{"formula": "monoclinic Mn₂V₆Zr", "sg": "C2/m, #12", "xc": "r2SCAN", "bulk modulus B [GPa]": 191}
{"formula": "cubic PtRhCr₄", "sg": "F-43m, #216", "xc": "PET-OMat-S (machine-learned potential)", "bulk modulus B [GPa]": 228}
{"formula": "hexagonal Ga₂PbNi₂", "sg": "P6₃/mmc, #194", "xc": "PBEsol", "bulk modulus B [GPa]": 109}
{"formula": "rhombohedral CuSr₂O₂I", "sg": "R-3m, #166", "xc": "SevenNet-l3i5 (machine-learned potential)", "bulk modulus B [GPa]": 46}